| compound | space group | case | method | remark | result |
|---|---|---|---|---|---|
| rhombohedral Ba2LaTaO6 | No. 148 | at 8 GPa | PBE0@PBE | - | calculated smallest direct gap 6.388 eV |
| tetragonal zinc tetraphosphide (ZnP4) | No. 92 | -1.2% uniaxial strain along [100] | MACE-MPA-0 (machine-learned potential) | - | volume 18 Å³/atom |
| trigonal Hf3W3Al2C4 | No. 156 | - | DFT-PBE | - | density of states within about 0.4 eV of the Fermi level 0.370 states/eV per atom |
| monoclinic HfSi5N8 | No. 6 | - | DFT-PBEsol | - | hole mass (harmonic mean over directions) 1.187 m_e |
| orthorhombic Co3NiSi8 | No. 65 | -4.5% biaxial strain in the (001) plane | DFT (LDA) | - | calculated band gap 0.0 eV |
| Bi2Te2Se | - | two-dimensional crystal, -1% biaxial strain in its plane | DFT-PBEsol | - | mean distance to the nearest neighbour 3.029 Å; height between the outermost atoms 7.286 Å; shortest distance from Bi to its first shell of neighbours 3.020 Å; longest distance from Bi to its first shell of neighbours 3.064 Å |
| PtPdSi | F-43m | +1.5% biaxial strain in the (001) plane | DFT-PBE | doubtful | energy relative to the unstrained cell 2.410 meV/atom |
| TiCo2Be | Fm-3m | - | DFT-PBE | - | density 6.657 g/cm³; mean distance to the nearest neighbour 2.419 Å; lattice constant a 5.587 Å; mean distance from the Be site to its 8 nearest neighbours 2.419 Å |